First-principles data

According to r2SCAN on r2SCAN+rVV10 geometries, a surface Co atom (bonded to 9 Co, and to S of the adsorbate; 0.1 Å above the adsorbate-free surface's top heavy atom; one of 3 alike) beside reacted EtSH (split into C2H5S (on Co) and H (on Co)) on bare Co(0001) (coverage 1.19 per nm²) (remark: other products may be lower) has a ground-state q_Bader(Co) of 0.07 e, a Bader charge of Co with the core hole (hole charge included) of -0.04 e, a site-resolved Co spin moment in the electronic ground state of 1.70 μB and a Co atomic spin moment (core-hole state) of 0.44 μB.